Simulation summary

We ran scalar-relativistic LDA on the H + Hf system (two neutral atoms in free space) (ΔE = E_pair − ΣE_atom, lowest electronic state identified) (remark: not checked against measurements) and found that its V(r = 0.07 Å) is 7912.5 eV, its V(r = 0.1 Å) is 4513.8 eV, its V(r = 0.125 Å) is 3098.5 eV, its V(r = 0.15 Å) is 2229.2 eV, its V(r = 0.2 Å) is 1247.2 eV and its V(r = 0.25 Å) is 754.2 eV.
When the Ne + Br system (two neutral atoms in free space) (ΔE = E_pair − ΣE_atom, lowest electronic state identified) is calculated with scalar-relativistic PBE0 (remark: not checked against measurements), the V(r = 1.6 Å) is 5.826 eV, the V(r = 1.8 Å) is 2.795 eV, the V(r = 2 Å) is 1.311 eV, the V(r = 2.2 Å) is 0.602 eV, the V(r = 2.4 Å) is 0.269 eV and the V(r = 2.6 Å) is 0.114 eV.
We ran scalar-relativistic LDA on the Li + Pd system (two neutral atoms in free space) (ΔE = E_pair − ΣE_atom, lowest electronic state identified) (remark: not checked against measurements) and found that its V(r = 0.1 Å) is 9306.6 eV, its V(r = 0.125 Å) is 6407.8 eV, its V(r = 0.15 Å) is 4641.6 eV, its V(r = 0.2 Å) is 2730.6 eV, its V(r = 0.25 Å) is 1768.7 eV and its V(r = 0.3 Å) is 1190.3 eV.
When the He + Ar system (two neutral atoms in free space) (ΔE = E_pair − ΣE_atom, lowest electronic state identified) is calculated with scalar-relativistic MP2 (remark: the same calculation in r2SCAN missed its lab check on noble gases' repulsion below 80 eV), the V(r = 0.25 Å) is 623.2 eV, the V(r = 0.3 Å) is 440.4 eV, the V(r = 0.35 Å) is 317.6 eV, the V(r = 0.4 Å) is 232.2 eV, the V(r = 0.45 Å) is 172.0 eV and the V(r = 0.5 Å) is 129.3 eV.
When the V + Cr system (two neutral atoms in free space) (ΔE = E_pair − ΣE_atom, lowest electronic state identified) is calculated with scalar-relativistic MP2 (remark: not checked against measurements; less sure, as one determinant describes the pair poorly; far from CCSD(T), as second order isn't enough), the V(r = 1.3 Å) is -5.716 eV, the V(r = 1.4 Å) is -10.76 eV and the V(r = 1.5 Å) is -10.79 eV.
We ran scalar-relativistic ωB97M-V on the Al + Tl system (two neutral atoms in free space) (ΔE = E_pair − ΣE_atom, lowest electronic state identified) (remark: not checked against measurements; lacks spin-orbit coupling, which matters here) and found that its V(r = 1.6 Å) is 10.88 eV, its V(r = 1.8 Å) is 4.380 eV, its V(r = 2 Å) is 1.247 eV, its V(r = 2.2 Å) is -0.214 eV and its V(r = 2.4 Å) is -0.823 eV.
We ran scalar-relativistic Hartree-Fock on the Hg + Tl system (two neutral atoms in free space) (ΔE = E_pair − ΣE_atom, lowest electronic state identified) (remark: not checked against measurements) and found that its V(r = 1 Å) is 412.3 eV and its V(r = 1.1 Å) is 267.9 eV.
We ran scalar-relativistic CCSD(T) on the Ru + Sn system (two neutral atoms in free space) (ΔE = E_pair − ΣE_atom, lowest electronic state identified) (remark: not checked against measurements; less sure, as one determinant describes the pair poorly) and found that its V(r = 2.2 Å) is -2.069 eV.
We ran scalar-relativistic ωB97M-V on the Sc + Pt system (two neutral atoms in free space) (ΔE = E_pair − ΣE_atom, lowest electronic state identified) (remark: not checked against measurements) and found that its V(r = 0.3 Å) is 9250.7 eV, its V(r = 0.35 Å) is 6199.9 eV, its V(r = 0.4 Å) is 4257.1 eV, its V(r = 0.45 Å) is 2994.6 eV, its V(r = 0.5 Å) is 2163.2 eV and its V(r = 0.6 Å) is 1202.3 eV.
We ran scalar-relativistic CCSD(T) on the Cl + Tc system (two neutral atoms in free space) (ΔE = E_pair − ΣE_atom, lowest electronic state identified) (remark: not checked against measurements) and found that its V(r = 0.7 Å) is 470.8 eV, its V(r = 0.8 Å) is 293.5 eV, its V(r = 0.9 Å) is 179.6 eV, its V(r = 1 Å) is 110.7 eV, its V(r = 1.1 Å) is 70.14 eV and its V(r = 1.2 Å) is 44.12 eV.
We ran scalar-relativistic ωB97M-V on the F + Ar system (two neutral atoms in free space) (ΔE = E_pair − ΣE_atom, lowest electronic state identified) (remark: not checked against measurements) and found that its V(r = 0.8 Å) is 82.58 eV, its V(r = 0.9 Å) is 49.09 eV, its V(r = 1 Å) is 30.28 eV, its V(r = 1.1 Å) is 19.48 eV, its V(r = 1.2 Å) is 13.03 eV and its V(r = 1.3 Å) is 8.918 eV.
When the Cl + Ru system (two neutral atoms in free space) (ΔE = E_pair − ΣE_atom, lowest electronic state identified) is calculated with scalar-relativistic ωB97M-V (remark: not checked against measurements), the V(r = 0.6 Å) is 779.4 eV, the V(r = 0.7 Å) is 473.3 eV, the V(r = 0.8 Å) is 290.3 eV, the V(r = 0.9 Å) is 174.4 eV, the V(r = 1 Å) is 105.9 eV and the V(r = 1.1 Å) is 65.20 eV.
When the N + Sb system (two neutral atoms in free space) (ΔE = E_pair − ΣE_atom, lowest electronic state identified) is calculated with scalar-relativistic PBE0 (remark: not checked against measurements), the V(r = 0.15 Å) is 11632.6 eV, the V(r = 0.2 Å) is 6752.1 eV, the V(r = 0.25 Å) is 4184.3 eV, the V(r = 0.3 Å) is 2746.0 eV, the V(r = 0.35 Å) is 1902.9 eV and the V(r = 0.4 Å) is 1375.2 eV.
When the Ne + Ba system (two neutral atoms in free space) (ΔE = E_pair − ΣE_atom, lowest electronic state identified) is calculated with scalar-relativistic LDA (remark: not checked against measurements), the V(r = 0.2 Å) is 9799.2 eV, the V(r = 0.25 Å) is 6029.6 eV, the V(r = 0.3 Å) is 3999.7 eV, the V(r = 0.4 Å) is 1969.1 eV, the V(r = 0.45 Å) is 1420.7 eV and the V(r = 0.5 Å) is 1049.5 eV.
We ran scalar-relativistic MP2 on the Be + Ag system (two neutral atoms in free space) (ΔE = E_pair − ΣE_atom, lowest electronic state identified) (remark: not checked against measurements) and found that its V(r = 0.9 Å) is 53.71 eV, its V(r = 1 Å) is 32.82 eV, its V(r = 1.1 Å) is 20.33 eV, its V(r = 1.2 Å) is 12.64 eV, its V(r = 1.3 Å) is 7.728 eV and its V(r = 1.4 Å) is 4.509 eV.
When the Mg + Cr system (two neutral atoms in free space) (ΔE = E_pair − ΣE_atom, lowest electronic state identified) is calculated with scalar-relativistic PBE0 (remark: not checked against measurements), the V(r = 1 Å) is 64.21 eV, the V(r = 1.1 Å) is 42.08 eV, the V(r = 1.2 Å) is 28.12 eV, the V(r = 1.3 Å) is 19.41 eV, the V(r = 1.4 Å) is 13.64 eV and the V(r = 1.5 Å) is 9.747 eV.
When the Cl + Ir system (two neutral atoms in free space) (ΔE = E_pair − ΣE_atom, lowest electronic state identified) is calculated with scalar-relativistic PBE0 (remark: not checked against measurements), the V(r = 0.3 Å) is 7612.1 eV, the V(r = 0.35 Å) is 5100.7 eV, the V(r = 0.4 Å) is 3528.7 eV, the V(r = 0.45 Å) is 2488.1 eV, the V(r = 0.5 Å) is 1791.5 eV and the V(r = 0.6 Å) is 991.9 eV.
We ran scalar-relativistic LDA on the Ru + Xe system (two neutral atoms in free space) (ΔE = E_pair − ΣE_atom, lowest electronic state identified) (remark: not checked against measurements) and found that its V(r = 2.4 Å) is -0.369 eV, its V(r = 2.6 Å) is -0.351 eV, its V(r = 2.8 Å) is -0.228 eV, its V(r = 3 Å) is -0.251 eV and its V(r = 3.25 Å) is -0.219 eV.
We ran scalar-relativistic ωB97M-V on the Cu + Tc system (two neutral atoms in free space) (ΔE = E_pair − ΣE_atom, lowest electronic state identified) (remark: not checked against measurements) and found that its V(r = 0.3 Å) is 7969.7 eV, its V(r = 0.35 Å) is 5359.0 eV, its V(r = 0.4 Å) is 3711.1 eV, its V(r = 0.45 Å) is 2647.1 eV, its V(r = 0.5 Å) is 1945.9 eV and its V(r = 0.6 Å) is 1036.8 eV.
We ran scalar-relativistic LDA on the Ag + Te system (two neutral atoms in free space) (ΔE = E_pair − ΣE_atom, lowest electronic state identified) (remark: not checked against measurements) and found that its V(r = 0.35 Å) is 9104.0 eV, its V(r = 0.4 Å) is 6310.6 eV, its V(r = 0.45 Å) is 4576.3 eV, its V(r = 0.5 Å) is 3403.4 eV, its V(r = 0.6 Å) is 1930.5 eV and its V(r = 0.7 Å) is 1113.5 eV.
We ran scalar-relativistic MP2 on the Fe + Ir system (two neutral atoms in free space) (ΔE = E_pair − ΣE_atom, lowest electronic state identified) (remark: not checked against measurements) and found that its V(r = 0.3 Å) is 10922.6 eV, its V(r = 0.35 Å) is 7224.6 eV and its V(r = 0.9 Å) is 234.0 eV.
When the Y + Re system (two neutral atoms in free space) (ΔE = E_pair − ΣE_atom, lowest electronic state identified) is calculated with scalar-relativistic r²SCAN (remark: not checked against measurements), the V(r = 0.35 Å) is 9870.2 eV, the V(r = 0.4 Å) is 6782.2 eV, the V(r = 0.45 Å) is 4767.5 eV, the V(r = 0.5 Å) is 3372.0 eV, the V(r = 0.6 Å) is 1775.8 eV and the V(r = 0.7 Å) is 1013.7 eV.
We ran scalar-relativistic ωB97M-V on the Ne + Sn system (two neutral atoms in free space) (ΔE = E_pair − ΣE_atom, lowest electronic state identified) (remark: not checked against measurements) and found that its V(r = 0.2 Å) is 9127.0 eV, its V(r = 0.25 Å) is 5614.7 eV, its V(r = 0.3 Å) is 3697.9 eV, its V(r = 0.35 Å) is 2579.2 eV, its V(r = 0.4 Å) is 1855.6 eV and its V(r = 0.45 Å) is 1346.3 eV.
We ran scalar-relativistic Hartree-Fock on an isolated pair of neutral La and Au atoms (lowest electronic state found, relative to the separate atoms) (remark: not checked against measurements) and found that its V(r = 0.4 Å) is 9291.7 eV, its V(r = 0.45 Å) is 6506.2 eV, its V(r = 0.5 Å) is 4710.5 eV, its V(r = 0.6 Å) is 2615.5 eV, its V(r = 0.7 Å) is 1508.3 eV and its V(r = 0.8 Å) is 914.3 eV.